Computed values

We ran DD-RSH-CAM on an Au-for-B substitution in zincblende BP (remark: spin-orbit coupling matters here, and is left out; less sure for a partly filled d or f shell; a charge may not be stable) and found that its transition level above valence band (+2/+1) is 0.09 eV and its transition level below conduction band (+2/+1) is 1.86 eV.

We ran ωB97M-V//r²SCAN+rVV10 on the reaction Hf* + 4 F* + HCl(g) → Hf vacancy + HfF3Cl(g) + HF(g) at a top Hf atom (originally bonded to 6 F) on (-111) HfF<sub>4</sub> surface (surface unit cell of 1.78 nm²) (remark: r2SCAN+rVV10 missed its lab check on which materials etch) and found that its overall reaction energy per atom removed is 3.13 eV.

We ran HSE06 ΔSCF on a Hf atom (bonded to 6 O at 1.92 to 2.24 Å; 2.4 Å from the defect's centre; 2.3 Å into the amorphous HfO2 from the SiO2/HfO2 interface nearest the channel's upper face) at an O vacancy (charge +2; 1.1 Å into the amorphous HfO2 from the SiO2/HfO2 interface nearest the channel's upper face) in a stack of HfO<sub>2</sub>/SiO<sub>2</sub> (IL)/Si(001) (remark: atoms' shifts narrowly missed their lab check; one small model of the interface; includes a wider rearrangement of the stack; without the defect, a final state kept from drawing electrons into an empty level; a final state kept from drawing electrons into an empty level; the frozen core made Hf's shifts 21% too large in test molecules) and found that its core-level Hf 4f binding-energy shift (relative to the same atom without the defect) is 0.49 eV.

When Ti on Zn's site in zinc-blende ZnS (F-43m) (net spin 1 μB at charge +1 and 2 μB at charge 0) is calculated with HISS (remark: such values missed their lab check), the emission width at 0 K (electron capture at charge +1) is 0.29 eV and the emission width at 0 K (hole capture at charge 0) is 0.29 eV.